Computed values

Q: What does DFT (LDA) give for TaPtCu2 (Pmmn) (remark: doubtful: it includes the strain energy of another functional's geometry)?
A: The energy of formation is -0.26 eV/atom.

Q: What does PET-OMat-S (machine-learned potential) give for Ge2SeS3 (Pmc21)?
A: The energy of formation is -0.01 eV/atom.

Task: estimate the rVV10 result for CeIrAl4Ga2 (No. 123) (remark: doubtful: a missing or small moment may come from starting with too little spin, or none).
Answer: energy of formation -0.59 eV/atom

Task: estimate the r2SCAN+D3(BJ) result for AuS (No. 14).
Answer: energy of formation -0.12 eV/atom

Task: estimate the r2SCAN+rVV10 result for Bi2Se2S (No. 160).
Answer: energy of formation -0.44 eV/atom

Q: What does DFT-r2SCAN give for Au5Al3 (No. 123)?
A: The energy of formation is -0.31 eV/atom.

Q: What does rVV10 give for ZnS (No. 156)?
A: The energy of formation is -0.92 eV/atom.
Experiment gives ZnS (sphalerite, F-43m) a formation enthalpy of -206 kJ/mol (298 K).

Task: estimate the DFT-PBEsol result for CuBS2 (No. 4).
Answer: energy of formation -0.33 eV/atom

Q: What does rSCAN give for WVSe4 (No. 35) (remark: doubtful: it includes the strain energy of another functional's geometry)?
A: The energy of formation is -0.68 eV/atom.

Q: What does DFT-r2SCAN give for Zr2Ag (No. 139)?
A: The energy of formation is -0.11 eV/atom.

Task: estimate the WC result for CrRh2Te4 (C2/m) (remark: doubtful: it includes the strain energy of another functional's geometry).
Answer: energy of formation -0.31 eV/atom

Task: estimate the PET-OMat-S (machine-learned potential) result for PtNi3S6 (No. 148) (R-3 order with 50% unlike pairs).
Answer: energy of formation -0.28 eV/atom

Q: What does DFT (LDA) give for InTe2 (Cmcm) (remark: doubtful: it includes the strain energy of another functional's geometry)?
A: The energy of formation is -0.15 eV/atom.

Task: estimate the DFT (LDA) result for CdHfPd2 (No. 225).
Answer: energy of formation -0.63 eV/atom

Q: What does DFT-HSE06 give for FrK2AgAu2P2 (No. 12)?
A: The energy of formation is -0.47 eV/atom.

Task: estimate the PET-MAD-S 1.6 (machine-learned potential) result for C11H24Cl6Ga2Te2 (No. 2) (remark: doubtful: it includes the strain energy of another functional's geometry).
Answer: energy of formation -0.36 eV/atom

Task: estimate the SOGGA11 result for Zn2Pb2SSe3 (P3m1).
Answer: energy of formation -0.43 eV/atom

Task: estimate the TM result for AuCo2Sn2 (Pmma) (remark: doubtful: it includes the strain energy of another functional's geometry).
Answer: energy of formation -0.16 eV/atom

Task: estimate the PBEsol+D3(BJ) result for PbCd3S3Se (No. 160) (remark: doubtful: it includes the strain energy of another functional's geometry).
Answer: energy of formation -0.52 eV/atom

Task: estimate the DFT-PBEsol result for Lu6WO12 (No. 148).
Answer: energy of formation -3.39 eV/atom

Q: What does DFT (LDA) give for Ca2Au2AsSb (No. 156) (remark: doubtful: it includes the strain energy of another functional's geometry)?
A: The energy of formation is -0.87 eV/atom.

Task: estimate the DFT-HSE06 result for Ni4Ga3Ge (No. 146) (remark: doubtful: it includes the strain energy of another functional's geometry).
Answer: energy of formation -0.44 eV/atom

Q: What does vdW-DF-cx give for Ti3AlTe6 (No. 148) (remark: doubtful: it includes the strain energy of another functional's geometry)?
A: The energy of formation is -0.61 eV/atom.

Task: estimate the rVV10 result for MgCrFe2B4 (No. 47).
Answer: energy of formation -0.27 eV/atom